Calculated properties

Formula  Symmetry  Functional  Formation enthalpy [eV/atom]  expt.
Co2Mn3O8  Pmn21  r2SCAN+U  -1.72  -
cubic MgBa2TeO6  Fm-3m  r²SCAN  -2.52  -
tetragonal ZnCN2  I-4m2  r2SCAN+rVV10  -0.16  -
triclinic AuRh5C4  P-1  r²SCAN  0.08  -
monoclinic BaYO4B  C2  r²SCAN  -3.25  -
hexagonal Ti3Zn2O8  P63mc  r²SCAN  -2.78  -
NiMnS2  R-3m  r2SCAN+rVV10  -0.78  -
rhombohedral Pt3Y2Si  R-3m  r²SCAN  -1.19  -
monoclinic TiAlScSrO6  P21/c  r²SCAN  -3.50  -
orthorhombic AuFeSr2S4  Pmc21  r²SCAN  -1.39  -
orthorhombic TiMg3O5  Cmcm  r²SCAN  -3.10  -
ScW  P4/nmm  r²SCAN  0.06  -
orthorhombic Zn3CaS4  Pmn21  r²SCAN  -1.33  -
trigonal Cu5C2S  P3  r²SCAN  -0.01  -
orthorhombic NiTa2O4Se2  Amm2  r2SCAN+rVV10  -2.05  -
TiCo6Ga  Fm-3m  PBEsol  -0.14  -
monoclinic PdZrB  C2  r²SCAN  -0.81  -
orthorhombic Pd17CoGe3Si6  Amm2  r²SCAN  -0.56  -
monoclinic Au3MoP2  P21  r2SCAN+rVV10  -0.22  -
tetragonal AgPd2Fe  P4/mmm  r²SCAN  -0.04  -
orthorhombic V2ZrO5  Cmcm  r2SCAN+U  -2.72  -
triclinic V2ZrS5  P-1  r2SCAN+rVV10  -1.44  -
monoclinic IrGa2O5  P2/m  r²SCAN  -1.60  -
trigonal In2TeS5  P3m1  r2SCAN+rVV10  -0.43  -
monoclinic Ti4HfN  C2/c  r²SCAN  -0.69  -
alpha-Fe2O3  R-3c  HSE06  -1.76  formation enthalpy -824.2 kJ/mol (haematite, 298.15 K)
trigonal MnZnCuCaSe4  P3m1  r²SCAN  -1.05  -
half-Heusler IrZrSb  -  r²SCAN  -1.11  -
tetragonal Ti3B2  P4/mbm  r²SCAN  -0.64  -
monoclinic RuZrCoO6  P21/c  r2SCAN+U  -2.01  -
orthorhombic FeCdMg2Sb8O24  Pmmm  r2SCAN+U  -1.84  -
hexagonal FeP3N6  P-62c  r2SCAN+rVV10  -0.27  -